DFT results

crystal & symmetry & theory & E_ads of H2O (MLIP energy and geometry, no DFT relaxation) [eV] & E_ads of NH3 (MLIP energy and geometry, no DFT relaxation) [eV] & ΔΔE_ads(H2O − NH3) (relaxed and evaluated with the same ML potential, not DFT-relaxed) [eV] \\
\hline
(0001) HgMnAs4O12 surface & P-31m & learned potential, on a structure that it relaxed and DFT didn't & -1.15 & -1.71 & 0.56 \\